Relaxed structures from a DFT study of a Ge dangling bond (backed by two Si and one Ge) near the interface of SiO2 on relaxed Si0.25Ge0.75(001)

They can include metastable forms and reference structures, such as a clean host or a free molecule. Learned potentials proposed many of the starting structures, and made any amorphous part.

A reaction's end (FGe70H4O72Si66, net moment 1 μB), relaxed in HSE06:
213
Lattice="11.2212 0 0 0 11.2212 0 0.0683 0.5976 30.4881" pbc="T T T"
O 10.563 5.577 0.119
O 11.136 0.309 0.37
Ge 6.677 1.171 0.501
Ge 1.67 7.419 0.487
O 5.377 9.293 0.465
O 3.584 11.115 0.457
Si 4.8 4.825 0.726
Si 6.685 6.376 0.739
Si 0.97 1.479 0.806
Si 10.084 10.364 0.83
Si 9.636 4.498 0.902
Si 5.885 8.368 1.72
Si 2.762 0.377 1.82
Ge 5.671 2.933 1.929
Ge 2.907 5.816 1.876
Ge 8.343 0.185 2.03
Ge 0.102 8.64 1.966
Ge 11.059 3.037 2.106
Ge 8.312 5.75 2.338
Ge 4.17 1.608 3.33
Ge 1.461 4.407 3.333
Ge 4.298 7.267 3.284
Ge 7.049 9.818 3.323
Ge 1.582 10.029 3.316
Ge 9.863 7.276 3.427
Ge 9.71 1.597 3.512
Ge 7.008 4.187 3.591
Ge 0.035 0.138 4.742
Si 2.916 8.626 4.743
Ge 5.585 11.306 4.682
Si 2.827 3.01 4.757
Ge 5.567 5.747 4.787
Ge 0.031 5.784 4.775
Si 8.477 8.615 4.827
Si 8.438 2.939 4.988
Ge 1.433 1.599 6.13
Ge 1.473 7.226 6.118
Ge 7.06 7.17 6.14
Ge 6.993 1.486 6.184
Si 4.173 4.367 6.17
Si 9.859 4.382 6.197
Si 4.229 9.976 6.152
Si 9.854 9.985 6.167
Ge 2.844 0.162 7.537
Ge 5.586 2.962 7.544
Ge 5.63 8.596 7.535
Ge 0.022 2.985 7.566
Ge 2.817 5.775 7.558
Ge 8.459 5.767 7.57
Ge 0.026 8.598 7.552
Ge 8.459 11.346 7.577
Ge 4.202 1.581 9.005
Ge 9.831 1.579 8.992
Ge 7.047 4.336 8.971
Ge 1.433 4.362 8.998
Ge 4.219 7.201 8.97
Ge 9.828 7.202 8.998
Ge 1.45 9.98 8.987
Ge 7.049 9.954 8.997
Si 2.837 2.996 10.388
Si 8.455 2.976 10.378
Ge 11.21 5.745 10.395
Ge 5.611 5.756 10.363
Si 2.852 8.597 10.378
Si 8.43 8.591 10.39
Ge 5.633 11.381 10.402
Ge 11.24 11.376 10.404
Si 4.208 4.371 11.743
Ge 1.444 7.173 11.737
Si 9.802 9.965 11.733
Ge 1.456 1.61 11.785
Ge 7.07 1.604 11.794
Si 9.808 4.335 11.763
Ge 7.024 7.184 11.762
Si 4.233 9.966 11.75
Ge 8.415 5.725 13.137
Ge 11.172 8.545 13.082
Ge 2.89 11.383 13.148
Ge 11.235 3.016 13.191
Ge 5.619 3.059 13.165
Ge 2.835 5.737 13.161
Ge 5.58 8.576 13.183
Ge 8.49 11.378 13.178
Ge 1.381 9.952 14.417
Ge 9.825 7.091 14.549
Ge 4.309 1.593 14.591
Ge 9.861 1.605 14.631
Ge 4.139 7.182 14.629
Ge 7.086 9.931 14.56
Ge 1.453 4.371 14.659
Ge 6.98 4.465 14.667
Si 8.513 8.547 15.92
Si 2.654 8.582 15.903
Si 8.394 2.996 15.951
Ge 0.101 11.352 15.954
Ge 5.749 11.362 15.996
Ge 11.254 5.815 16.11
Ge 5.582 5.937 16.144
Si 2.711 2.999 16.246
Ge 3.79 10.323 17.032
Si 2.079 0.805 17.14
Si 10.317 9.523 17.101
Si 0.827 7.835 17.249
Si 7.213 1.54 17.336
H 1.683 3.477 17.275
Si 4.306 4.334 17.421
Si 7.077 7.409 17.42
Ge 9.829 4.236 17.454
F 10.836 2.92 18.061
O 8.403 0.887 18.281
O 7.79 6.298 18.362
Si 5.571 2.673 18.539
O 6.505 8.552 18.462
H 4.003 9.949 18.495
O 3.415 5.114 18.601
O 9.895 9.948 18.636
O 1.907 0.803 18.795
O 1.021 7.704 18.895
O 4.396 1.609 18.968
Si 8.884 5.519 19.255
Si 9.017 11.087 19.374
O 0.937 5.222 19.633
Si 2.969 1.589 19.729
Si 2.426 4.632 19.793
O 9.973 6.592 19.796
O 2.354 3.051 19.903
O 6.262 3.175 19.915
Si 0.355 6.694 19.971
Si 6.666 9.162 19.956
O 7.725 10.371 20.046
O 9.974 0.614 20.464
O 8.14 4.864 20.536
O 5.222 9.691 20.493
Si 6.709 4.26 21.001
O 7.151 8.004 20.997
O 5.565 5.394 21.072
O 3.236 0.981 21.185
O 2.961 5.15 21.218
O 3.998 7.514 21.29
O 0.691 7.145 21.479
Si 4.223 5.98 21.737
Si 4.44 8.999 21.741
Si 10.586 11.481 21.932
O 3.147 9.831 22.21
O 10.09 9.969 22.173
O 0.976 11.473 22.164
O 6.866 3.482 22.391
Si 2.58 11.348 22.373
Si 6.951 7.999 22.607
O 5.563 8.804 22.919
O 9.939 1.256 23.021
Si 0.52 6.904 23.063
O 6.905 6.488 23.16
O 4.234 5.846 23.346
O 11.028 5.493 23.385
O 8.171 8.684 23.357
Si 9.687 9.152 23.489
O 10.769 8.003 23.709
O 3.108 0.653 23.811
O 1.937 7 23.814
Si 6.591 3.044 23.913
O 5.222 2.213 24.064
Si 9.359 1.96 24.349
O 7.749 2.014 24.352
O 9.886 3.461 24.372
Si 3.211 6.313 24.51
Si 10.146 5.005 24.647
Si 7.177 5.924 24.657
O 6.576 4.42 24.789
O 8.775 5.837 24.833
O 9.678 10.067 24.783
Si 4.098 1.381 24.868
O 2.799 5.018 25.364
O 3.928 7.394 25.466
O 9.833 1.216 25.706
O 3.215 2.449 25.685
O 6.524 6.986 25.704
O 10.975 5.173 26.015
Si 10.236 10.905 26
O 4.761 11.58 25.951
O 0.627 10.764 26.115
Si 3.23 3.879 26.41
Si 5.198 7.596 26.445
O 5.234 9.162 26.871
O 4.661 4.201 27.079
Si 4.517 10.583 27.218
O 9.589 10.301 27.355
O 2.912 10.428 27.379
Si 1.431 11.02 27.5
O 2.196 3.834 27.624
Si 10.733 5.08 27.598
O 1.332 1.373 27.799
O 5.027 6.719 27.794
O 9.231 5.58 27.959
O 10.948 3.553 28.136
Si 5.245 5.17 28.224
O 0.582 6.085 28.293
Si 1.179 2.86 28.38
O 6.804 4.758 28.35
Si 10.306 9.753 28.694
O 0.643 10.23 28.673
O 5.042 11.164 28.657
O 10.35 8.156 28.863
Si 8.074 5.431 29.074
Si 0.175 7.08 29.507
H 7.432 2.323 29.745
O 4.524 4.983 29.657
O 7.536 6.827 29.747
O 1.554 2.827 29.942
O 9.501 10.383 29.937
O 8.673 4.477 30.258
Si 5.102 11.333 30.292
H 2.744 9.037 30.442
